DFT results

| Compound | Symmetry | Theory | Optical absorption per unit volume of a small spherical particle in water between 400 and 700 nm [μm²/μm³] | Optical absorption per unit volume of a small spherical particle in water between 700 and 1350 nm [μm²/μm³] |
|---|---|---|---|---|
| VNiIrGa | I-4m2 | DFT (r2SCAN) | 8.4 | 3.9 |